At the r²SCAN level, a NiLaO<sub>3</sub>(010) slab (space group C2/c) (5.4 Å thin film) (remark: doubtful) shows a surface energy of 1.18 J/m2.
According to PET-OMAD-S (machine-learned potential), an orthorhombic-I hafnium oxide(010) slab (space group Pbca) (15.0 Å thin film) has a surface energy of 1.93 J/m2.
According to HSEsol, an orthorhombic CV<sub>2</sub>(110) slab (3.5 Å thin film) (remark: doubtful: it includes the strain energy of another functional's geometry) has a surface energy of 3.07 J/m2.
At the MEAM (force field) level, a Ni<sub>2</sub>Co<sub>3</sub>Fe(110) slab (space group C2/m) (9.6 Å thin film) shows a surface energy of 2.07 J/m2.
According to SevenNet-0 (machine-learned potential), the (11-20) surface of ZnNbF6 (space group P312) (7.5 Å film) has a surface energy of 0.66 J/m2.
According to MS-B86bl, a NiIr(001) slab (space group I4<sub>1</sub>/amd) (5.6 Å thin film) has a surface energy of 3.17 J/m2.
At the r²SCAN level, the (100) surface of Co3Si (space group Cmcm) (9.3 Å film) shows a surface energy of 2.89 J/m2.
At the optB88-vdW level, the (100) surface of CaCuAl (space group I4/mmm) (4.3 Å film) (remark: doubtful: it includes the strain energy of another functional's geometry) shows a surface energy of 1.00 J/m2.
At the HSE level, the (010) surface of YWN3 (space group Ama2) (14.5 Å film) shows a surface energy of 1.00 J/m2.
According to HISS, a Zn<sub>3</sub>Be<sub>2</sub>SSe<sub>4</sub>(010) slab (space group Cm) (7.6 Å thin film) (remark: doubtful: it includes the strain energy of another functional's geometry) has a surface energy of 0.40 J/m2.
At the HSE12s level, a half-Heusler IrZrAs(110) slab (4.3 Å thin film) (remark: doubtful: it includes the strain energy of another functional's geometry) shows a surface energy of 1.85 J/m2.
At the MACE-MPA-0 (machine-learned potential) level, an Al<sub>5</sub>Ni<sub>2</sub>Nb(100) slab (space group I4/mmm) (9.8 Å thin film) shows a surface energy of 1.73 J/m2.
According to GGA-PBEsol, the (110) surface of Zr3FeCu (space group C2/m) (9.1 Å film) has a surface energy of 2.04 J/m2.
According to HSE, a platinum(110) slab (space group I4/mmm) (7.1 Å thin film) (remark: doubtful: it includes the strain energy of another functional's geometry) has a surface energy of 1.59 J/m2. When Pt (Fm-3m) is measured, the mean surface energy is 2.28 J/m² (polycrystal).
At the r²SCAN+rVV10 level, a magnesium metasilicate post-perovskite(110) slab (10.3 Å thin film) shows a surface energy of 1.87 J/m2.
At the HSE level, a V<sub>2</sub>HfCaO<sub>8</sub>(100) slab (space group I-4m2) (10.5 Å thin film) shows a surface energy of 0.44 J/m2.